[DD-r2SCANH with spin-orbit coupling] AlBaNaF6 [#131]: calculated bandgap energy = 13.61 eV
[DD-RSH-CAM with spin-orbit coupling] Mg3TeS2 [#36]: calculated bandgap energy = 4.40 eV